Computed values

| compound | symmetry | method | result |
|---|---|---|---|
| Sr2ScPuO6 | P21/c | r²SCAN | theoretical smallest direct band-gap energy E_g,dir 1.26 eV; theoretical SOC-corrected band gap 1.25 eV |
| CsNaPaS3 | P2_1/m | HSE06 | theoretical smallest direct band-gap energy E_g,dir 2.19 eV |